Computed values

MoNbTi in Imma | DFT-r2SCAN | electronic DOS in a window of about ±0.2 eV centered on the Fermi energy: 1.083 states/eV per atom | directionally averaged bare plasma frequency: 4.571 eV | ρ_0λ averaged over transport directions: 9.771 10⁻¹⁶ Ω m²
BiVTi2 in P4/mmm | HSE12s | electronic DOS in a window of about ±0.2 eV centered on the Fermi energy: 0.768 states/eV per atom | average electron speed at the Fermi level: 3.459 10⁵ m/s
MgCdInBi in Pmmm, -0.8% uniaxial strain along [001] | mBEEF | electronic DOS in a window of about ±0.2 eV centered on the Fermi energy: 0.390 states/eV per atom | average electron speed at the Fermi level: 9.844 10⁵ m/s
Ir2RuW in P4/mmm | HISS | electronic DOS in a window of about ±0.2 eV centered on the Fermi energy: 0.278 states/eV per atom | average electron speed at the Fermi level: 7.351 10⁵ m/s